Calculated properties

* the reaction 1/2 [RhCl(PF3)2]2(g) + 1/6 B2H6(g) → Rh(s) + 1/3 BCl3(g) + 2 PF3(g) + 1/2 H2(g): CCSD(T) with measured sublimation enthalpies heat of reaction at 298 K (ΔH) 0.45 eV
* reaction Ru(C2H5)Cp(CO)2(g) + 16 O3(g) → Ru(s) + 9 CO2(g) + 5 H2(g) + 16 O2(g): ωB97M-V with measured sublimation enthalpies (remark: this method missed its lab check) heat of reaction at 298 K (ΔH) -64.31 eV
* reaction of MoF5(g) with 5/3 (CH3)2NNH2(g) to form Mo(s), 5/3 CH3NCH2(g), 5/6 N2(g) and 5 HF(g): ωB97M(2) with measured sublimation enthalpies (remark: the same calculation in ωB97M-V missed its lab check) heat of reaction at 298 K (ΔH) -0.32 eV